Calculated properties

With r²SCAN+rVV10, we obtain for a surface O atom (bonded to H and Al, and to Si of the adsorbate; donating an H bond to O; level with the adsorbate-free surface's top heavy atom; one of 2 alike) beside intact adsorbed SiCl4 on AlN(10-10), with one OH on each top Al and one H on each top N (coverage 1.08 per nm²) (remark: the surface is metastable, as it has a lower form; at best metastable, as a reacted form is lower) a bond length d(O-H) of 0.98 Å, a bond length d(O-Al) of 1.80 Å, a substrate–adsorbate bond distance d(O–Si) of 1.89 Å and a donated H-bond length (H···O) of 2.13 Å.
With harmonic transition-state theory on r²SCAN+rVV10//rev-vdW-DF2, we obtain for H loss from adsorbed Co(CH2CHCH2)(CO)3 to give Co(CH2CHCH)(CO)3* and H* on Co/Si-terminated CoSi(100) with 20.5 atoms/nm² of predeposited Co (periodic surface cell of 1.56 square nanometres) (remark: the same calculation in rev-vdW-DF2 missed its lab check on clean surfaces' barriers; the energy of spin polarization is rev-vdW-DF2's; an adsorbed state may be short-lived; it may split as it lands; DFT didn't follow the whole path; the slab's lower magnetic state isn't used; may be too fast, as any rise to the separated fragments isn't counted) a log10 of the forward rate constant in s⁻¹ at 200 °C of 5.3, a log10 of the forward rate constant in s⁻¹ at 300 °C of 6.7 and a log10 of the forward rate constant in s⁻¹ at 400 °C of 7.7.
With r2SCAN, we obtain for the (100) surface of KTaO3 (Pm-3m) (cubic perovskite structure, 16.0 Å slab, with a stepped cut in a cell of 5.64 × 5.64 Å) (remark: may depend on the slab's thickness; may be a surface state) an ionization energy from the highest occupied level of 4.65 eV.
With PBEsol ΔSCF on r²SCAN+rVV10 geometries, we obtain for an O atom (in HO3; bonded to H and O) of reacted O3 (turned into HO3 (with H from the slab, on Ge)) on H–Ge(100)(2×1) with one Ge–H bond per dimer atom (0.78 nm⁻² coverage) (remark: other products may be lower; less sure, as electrons probably drifted into a level that the hole pulls down) an E_B(O 1s) (adsorbate-free surface E_vac = 0, calibrated to one experimental line) of 537.62 eV.
Calculations on Al(N(CH3)2)(CH3) adsorbed on Al-terminated D023-ZrAl3(110) with rev-vdW-DF2 yield a q_ads (Bader) of -0.46 e, a Δφ on adsorption at 1.47 nm² per adsorbate of -0.28 eV and a highest harmonic wavenumber of the adsorbate of 2996 cm-1.
With HISS, we obtain for a gallium dopant on a silicon site (Ga_Si) in beta-SiC (net magnetization 1 μB (q = 0), 0 μB (q = -1)) (remark: such barriers missed their lab check, and real ones can be far lower) an electron capture barrier E_b (classical, CCD, initial charge state q = 0) of 0.97 eV.
With r2SCAN, we obtain for He bound to the Al vacancy in CoAl (Pm-3m) (He neighbors: 8 Co + 6 Al, incl. vacancy formation energy, μ(He) from He(g), μ(Al) from elemental Al) (remark: not checked against measurements; run without spin, though r2SCAN would give the crystal moments) a heat of solution without zero-point correction of 5.29 eV and a ZPE-corrected solution energy of 5.38 eV.
With binary-encounter-Bethe (BEB) theory on G0W0 levels//ωB97X-D3(BJ), we obtain for gaseous GeH(CF3) (name: hydrido(trifluoromethyl)germanium) (remark: this method missed its lab check) a peak electron-impact TICS of 8.75 Å².
Calculations on an iridium dopant on a titanium site (Ir_Ti) in rutile TiO2 (net magnetization 3 μB (q = +2), 2 μB (q = +1)) with r²SCAN + one-dimensional multiphonon theory with HSE06 coupling (remark: depends on the cell's size; the host also self-traps holes; other routes probably dominate; such values missed their lab check badly, and real capture can be far faster) yield a direct MPE hole capture cross section at 300 K (initial charge +1) of 2.5e-19 cm².
With rev-vdW-DF2, we obtain for the band of the O-H stretch of hydrogen-bonded OH bonded to Si (one mode per cell) at the reacting site before the step O-MoCl4* + H2O → O-MoCl3(OH)* + HCl (earlier: MoCl5 binds at O-H and loses Cl as HCl) on (101) surface of α-cristobalite SiO2 with 4.9 Q³ silanols/nm² (slab model with a cell area of 1.6 nm²) a ⟨d⟩ of the stretching bonds of 0.981 Å.
With DD-r²SCAN, we obtain for Ca on Hf's site next to Ti on Hf's site in monoclinic HfO2 (P21/c) (in its lowest form at each charge) (remark: not checked against measurements) an algebraically smallest eigenvalue of P_ij, the elastic dipole tensor, in the -2 charge state with E_F at the valence-band edge (positive if the crystal expands) of -0.5 eV, an intermediate principal value of the elastic dipole tensor (positive = expansive) for charge state -2, Fermi level at the VBM of 6.2 eV and a highest elastic dipole principal value for the defect with charge -2, Fermi level at the top of the valence band (expansion positive) of 14.7 eV.
Calculations on Nb migration by the vacancy mechanism in Ta2AlC (P63/mmc) (on Al's site, paired with a vacancy of Al) with PBEsol on r²SCAN geometries (remark: the same calculation in r2SCAN missed its lab check; diffusion in real samples may be far faster) yield a diffusion activation energy at the equilibrium vacancy concentration, bulk Al reference of 4.29 eV.